Computed values

Q: What does PET-MAD-S 1.6+D3(BJ) (machine-learned potential) give for the cesium silver bismuth chloride Cs2AgBiCl6 (P4/mmm) (P4/mmm-ordered, unlike-pair fraction 67%)?
A: The energy relative to the Fm-3m order is 31.44 meV/atom.

Task: estimate the LDA result for Ir2ZnAl (Pm-3m) (remark: doubtful: it includes the strain energy of another functional's geometry).
Answer: energy relative to the Fm-3m order -5.259 meV/atom

Task: estimate the PET-OMat-S (machine-learned potential) result for the Ta-Ti-W compound TaTiW2 (P4/mmm).
Answer: energy relative to the Fm-3m order 9.577 meV/atom

Task: estimate the PET-OMat-S+D3(BJ) (machine-learned potential) result for the barium titanium tin oxide Ba2TiSnO6 (P4/mmm) (P4/mmm-ordered, unlike-pair fraction 67%).
Answer: energy relative to the Fm-3m order 8.150 meV/atom